When C on Si's site next to O on C's site in 4H-SiC [P63mc] (4H polytype, charge +1, spin 1/2, on the hexagonal site of C and the quasi-cubic site of Si, about Cs symmetry, nucleus: Si with 4 C at 1.88 to 1.91 Å, 2.68 Å from the atom with the most spin) is calculated with DD-PBE0 on HSE06 geometries (remark: the isotropic part lacks core polarization), the isotropic ²⁹Si hyperfine coupling a is -55.8 MHz and the axial ²⁹Si hyperfine coupling b (A∥ = a + 2b) is -4.03 MHz.